RbH3P2O6 (P-1, No. 2) by r2SCAN+rVV10 → bulk modulus 25 GPa
copper(II) oxide (P42/mmc, No. 131) by DFT-r2SCAN → bulk modulus 167 GPa
Ba4OF6 (P42/nmc) by DFT-r2SCAN → bulk modulus 57 GPa
arsenic selenide (C2/m, No. 12) by r2SCAN+rVV10 → bulk modulus 28 GPa [measured: As2Se3 (amorphous): bulk modulus = 14 GPa (adiabatic)]
NaClF4 (I4/mcm, No. 140) by DFT-r2SCAN → bulk modulus 35 GPa
InGeTe (R-3m) by r2SCAN+rVV10 → bulk modulus 29 GPa
NiNb (Cmcm, No. 63) by DFT-r2SCAN → bulk modulus 203 GPa
InBi3Se6 (R3m, No. 160) by r2SCAN+rVV10 → bulk modulus 34 GPa
V2Bi4O11 (P21/c, No. 14) by r2SCAN+U → bulk modulus 49 GPa
Ir3MnY2 (P63/mmc, No. 194) by DFT-r2SCAN → bulk modulus 168 GPa
SmTiGe (I4/mmm) by DFT-r2SCAN → bulk modulus 86 GPa
Ir2Mn (Cmcm, No. 63) by DFT-r2SCAN → bulk modulus 252 GPa
Fe3Sr8N8 (C2/m, No. 12) by DFT-r2SCAN → bulk modulus 66 GPa
AlSrSi5O2N7 (P1, No. 1) by r2SCAN+rVV10 → bulk modulus 147 GPa
Ti5Te4 (I4/m), no spin by r2SCAN+rVV10 → bulk modulus 75 GPa
GeV3O9 (P-1, No. 2) by r2SCAN+U → bulk modulus 36 GPa